First-principles data

1.4-µm-thick Al3GaAs3P layer doped at 1 × 10¹⁵ cm⁻³ by VASP (PBE) -> electrical breakdown voltage 58.2 V, electron-initiated impact ionisation threshold 2.72 eV
0.5-µm-thick Al2Ga2As3P layer doped at 1 × 10¹⁵ cm⁻³ by VASP (PBE) -> electrical breakdown voltage 21.5 V, log10(J_tunnel) at V_BR -12.6 A/cm², electron drift velocity at breakdown 0.610 10⁷ cm/s, field required for a hole-initiated impact ionization coefficient of 10⁴/cm 0.417 MV/cm
WZ-GaN layer (thickness d = 8 µm, doping N = 2 × 10¹⁵ cm⁻³) by VASP (mBJ) -> electrical breakdown voltage 1770 V, electron drift velocity at breakdown 0.975 10⁷ cm/s
8-µm-thick 2H-Al2GaInN4 drift layer doped to 1 × 10¹⁶ cm⁻³ by VASP (mBJ) -> electrical breakdown voltage 2250 V, E_max at breakdown 3.57 MV/cm, log10(J_tunnel) at V_BR -2.78 A/cm², field at which the electron impact ionization coefficient reaches 10⁴ cm⁻¹ 4.03 MV/cm
0.95-µm-thick GaP layer doped at 1 × 10¹⁵ cm⁻³ by VASP (mBJ) -> electrical breakdown voltage 51.8 V, electron drift velocity at breakdown 0.664 10⁷ cm/s
10-µm-thick 2H-BN drift layer doped to 5 × 10¹⁶ cm⁻³ by Quantum ESPRESSO (PBE) -> electrical breakdown voltage 1460 V, E_max at breakdown 6.28 MV/cm, hole ionization threshold 7.11 eV
1.4 µm of AlGaIn2As4, doped to 2e16 cm⁻³ by VASP (PBE) -> electrical breakdown voltage 22.0 V, log10(J_tunnel) at V_BR 5.97 A/cm², field required for a hole-initiated impact ionization coefficient of 10⁴/cm 0.250 MV/cm
10 µm of 2H-Ga3InN4, doped to 1e16 cm⁻³ by VASP (PBE) -> electrical breakdown voltage 325 V, log10(J_tunnel) at V_BR 2.70 A/cm², electron drift velocity at breakdown 1.20 10⁷ cm/s, hole ionization threshold 2.06 eV
1.1-µm-thick Ga2AsP layer doped at 1 × 10¹⁵ cm⁻³ by VASP (mBJ) -> electrical breakdown voltage 51.1 V, electron drift velocity at breakdown 0.573 10⁷ cm/s, field required for a hole-initiated impact ionization coefficient of 10⁴/cm 0.467 MV/cm
0.6-µm-thick Al3InP4 layer doped at 1 × 10¹⁵ cm⁻³ by VASP (PBE) -> electrical breakdown voltage 39.3 V, electron-initiated impact ionisation threshold 2.89 eV
1.55 µm of AlGaAs2, doped to 1e15 cm⁻³ by VASP (PBE) -> electrical breakdown voltage 48.2 V, log10(J_tunnel) at V_BR -10 A/cm², electron-initiated impact ionisation threshold 2.54 eV, electron drift velocity at breakdown 0.592 10⁷ cm/s, field required for a hole-initiated impact ionization coefficient of 10⁴/cm 0.347 MV/cm
10 um, 1E16/cm3 doped 3C-C drift region by VASP (mBJ) -> electrical breakdown voltage 1560 V, field at which the electron impact ionization coefficient reaches 10⁴ cm⁻¹ 5.38 MV/cm, hole ionization threshold 7.11 eV
ZB-SiC of thickness 6 µm with 1 × 10¹⁶ dopants per cm³ by VASP (PBE) -> electrical breakdown voltage 374 V, E_max at breakdown 1.15 MV/cm, field at which the electron impact ionization coefficient reaches 10⁴ cm⁻¹ 1.08 MV/cm, electron drift velocity at breakdown 1.44 10⁷ cm/s
1.5 µm of AlAs, doped to 5e15 cm⁻³ by VASP (PBE) -> electrical breakdown voltage 58.4 V, electron-initiated impact ionisation threshold 2.98 eV, electron drift velocity at breakdown 0.714 10⁷ cm/s
Al3InAs4 (thickness 1.4 µm, doping 3e16 cm⁻³) by VASP (mBJ) -> electrical breakdown voltage 51.3 V, electron-initiated impact ionisation threshold 3.15 eV, electron drift velocity at breakdown 0.524 10⁷ cm/s
InP (thickness 1.3 µm, doping 1.5e16 cm⁻³) by VASP (mBJ) -> electrical breakdown voltage 60.0 V, log10(J_tunnel) at V_BR -15.6 A/cm², electron-initiated impact ionisation threshold 3.29 eV, electron drift velocity at breakdown 0.545 10⁷ cm/s, field required for a hole-initiated impact ionization coefficient of 10⁴/cm 0.437 MV/cm
9 µm, 2 × 10¹⁵ cm⁻³ doped 4H-Al3GaN4 epilayer by PBE bands corrected to HSE06 with PBE electron-phonon scattering, in energy-diffusion and device equations -> electrical breakdown voltage 3740 V, E_max at breakdown 4.34 MV/cm
WZ-BP layer (thickness d = 20 µm, doping N = 4 × 10¹⁵ cm⁻³) by Quantum ESPRESSO (PBE) -> electrical breakdown voltage 512 V, E_max at breakdown 0.906 MV/cm, field at which the electron impact ionization coefficient reaches 10⁴ cm⁻¹ 1.13 MV/cm
2.6 µm of 2H-AlGa3N4, doped to 1e16 cm⁻³ by VASP (mBJ) -> electrical breakdown voltage 1070 V, E_max at breakdown 4.34 MV/cm, log10(J_tunnel) at V_BR -7.92 A/cm², field at which the electron impact ionization coefficient reaches 10⁴ cm⁻¹ 5.10 MV/cm
cubic (3C) GaN layer with a thickness of 40 µm and a doping density of 2 × 10¹⁵ cm⁻³ by PBE bands corrected to HSE06 with PBE electron-phonon scattering, in energy-diffusion and device equations -> electrical breakdown voltage 2900 V, E_max at breakdown 1.47 MV/cm
cubic (3C) AlGaN2 layer with a thickness of 20 µm and a doping density of 4 × 10¹⁵ cm⁻³ by VASP (mBJ) -> electrical breakdown voltage 5530 V, log10(J_tunnel) at V_BR -12 A/cm², field at which the electron impact ionization coefficient reaches 10⁴ cm⁻¹ 4.12 MV/cm, electron drift velocity at breakdown 0.834 10⁷ cm/s, hole ionization threshold 5.30 eV
1.5-µm-thick Al3GaAsSb3 layer doped at 1 × 10¹⁵ cm⁻³ by VASP (PBE) -> electrical breakdown voltage 31.9 V, log10(J_tunnel) at V_BR -4.45 A/cm², electron drift velocity at breakdown 0.538 10⁷ cm/s
ZB-BP of thickness 10 µm with 4 × 10¹⁶ dopants per cm³ by VASP (mBJ) -> electrical breakdown voltage 90.2 V, field at which the electron impact ionization coefficient reaches 10⁴ cm⁻¹ 1.00 MV/cm, electron drift velocity at breakdown 1.22 10⁷ cm/s
1.6-µm-thick AlGaAsP layer doped at 1 × 10¹⁵ cm⁻³ by VASP (PBE) -> electrical breakdown voltage 65.9 V, electron-initiated impact ionisation threshold 2.73 eV
20 µm of 3C-B2AsP, doped to 4e15 cm⁻³ by Quantum ESPRESSO (PBE) -> electrical breakdown voltage 279 V, field at which the electron impact ionization coefficient reaches 10⁴ cm⁻¹ 0.725 MV/cm, hole ionization threshold 2.72 eV
GaIn3P4 (thickness 1.4 µm, doping 2.2e16 cm⁻³) by diode avalanche simulation with ionisation coefficients from HSE06-matched PBE bands and PBE phonons -> electrical breakdown voltage 64.4 V
0.8-µm-thick Al2AsSb layer doped at 1 × 10¹⁵ cm⁻³ by VASP (mBJ) -> electrical breakdown voltage 35.7 V, electron-initiated impact ionisation threshold 2.81 eV, electron drift velocity at breakdown 0.553 10⁷ cm/s
0.65 µm of Al3GaSb4, doped to 1e15 cm⁻³ by diode avalanche simulation with ionisation coefficients from HSE06-matched PBE bands and PBE phonons -> electrical breakdown voltage 19.2 V
0.7-µm-thick Al3InAsP3 layer doped at 1 × 10¹⁵ cm⁻³ by diode avalanche simulation with ionisation coefficients from HSE06-matched PBE bands and PBE phonons -> electrical breakdown voltage 46.8 V
cubic (3C) AlGaN2 layer with a thickness of 20 µm and a doping density of 6 × 10¹⁵ cm⁻³ by Quantum ESPRESSO (PBE) -> electrical breakdown voltage 2210 V, E_max at breakdown 2.34 MV/cm, log10(J_tunnel) at V_BR -7.16 A/cm², field at which the electron impact ionization coefficient reaches 10⁴ cm⁻¹ 3.22 MV/cm
ZB-AlN of thickness 2.6 µm with 1 × 10¹⁶ dopants per cm³ by VASP (PBE) -> electrical breakdown voltage 774 V, E_max at breakdown 3.26 MV/cm, log10(J_tunnel) at V_BR -10.3 A/cm², field at which the electron impact ionization coefficient reaches 10⁴ cm⁻¹ 24.6 MV/cm
0.95-µm-thick AlGaSb2 layer doped at 1 × 10¹⁵ cm⁻³ by VASP (mBJ) -> electrical breakdown voltage 24.5 V, log10(J_tunnel) at V_BR -19 A/cm², electron drift velocity at breakdown 0.423 10⁷ cm/s, field required for a hole-initiated impact ionization coefficient of 10⁴/cm 0.263 MV/cm